DFT results

r²SCAN run on a-In-Ga-O (cation ratio In:Ga = 1:5), Ga atom (bonded to 5 O; 3.60 Å from the defect) at interstitial H (charge -1; as H on metal; nearest metals Ga at 1.6 Å, In at 2.0 Å, In at 3.3 Å, Ga at 3.4 Å and Ga at 3.5 Å) (remark: such values missed their lab check; a learned potential made the glass; usually not the lowest form at this charge; the sign means little, as η is near 1) finished: C_Q (e²qQ/h) of ⁷¹Ga = -21.3 MHz, quadrupolar asymmetry = 0.91
r²SCAN run on amorphous multicomponent oxide with In, Ga and Zn cations in a mole ratio of 1:4:1, Ga atom (bonded to 4 O; 2.63 Å from the defect) at an O vacancy (charge 0; the missing O was bonded to 2 Ga and 1 Zn; nearest metals Ga at 1.6 Å, Zn at 1.7 Å, Ga at 2.2 Å, Ga at 2.6 Å and In at 3.3 Å) (remark: such values missed their lab check; a learned potential made the glass) finished: C_Q (e²qQ/h) of ⁷¹Ga = -17.6 MHz, quadrupolar asymmetry = 0.87
HSE06 on r2SCAN geometries run on a-Ga-Zn-O (cation ratio Ga:Zn = 5:1), Ga atom (bonded to 5 O; 3.93 Å from the defect) at interstitial H (charge -1; as a hydroxyl; nearest metals Ga at 2.4 Å, Ga at 2.6 Å, Zn at 2.6 Å, Ga at 2.7 Å and Zn at 2.9 Å) (remark: such values missed their lab check; a learned potential made the glass; metals trap two of the electrons; includes a lasting rearrangement of the glass) finished: C_Q (e²qQ/h) of ⁷¹Ga = -4.2 MHz
r2SCAN with semicore states run on a-Ga-Zn-O (cation ratio Ga:Zn = 2:1), Ga atom (bonded to 5 O at 1.89 to 1.98 Å), non-defective cell, melt-quench realization 3 (remark: such values missed their lab check; a learned potential made the glass; the sign means little, as η is near 1) finished: C_Q (e²qQ/h) of ⁷¹Ga = 8.0 MHz
LAK on r2SCAN geometries run on a-In-Ga-O (cation ratio In:Ga = 1:2), Ga atom (bonded to 5 O at 1.87 to 2.10 Å), non-defective cell, melt-quench realization 7 (remark: such values missed their lab check; a learned potential made the glass) finished: C_Q (e²qQ/h) of ⁷¹Ga = -21.3 MHz
LAK on r2SCAN geometries run on Ga2O3 in the amorphous state, Ga atom (bonded to 4 O at 1.84 to 1.93 Å), non-defective cell, melt-quench realization 5 (remark: such values missed their lab check; a learned potential made the glass) finished: C_Q (e²qQ/h) of ⁷¹Ga = -16.2 MHz
r²SCAN run on a-Ga-Zn-O (cation ratio Ga:Zn = 1:1), Ga atom (bonded to 4 O; 3.72 Å from the defect) at an O vacancy (charge +2; the missing O was bonded to 2 Ga and 1 Zn; nearest metals Ga at 2.0 Å, Ga at 2.4 Å, Zn at 2.7 Å, Ga at 3.5 Å and Ga at 3.7 Å) (remark: such values missed their lab check; a learned potential made the glass) finished: C_Q (e²qQ/h) of ⁷¹Ga = 13.4 MHz, quadrupolar asymmetry = 0.74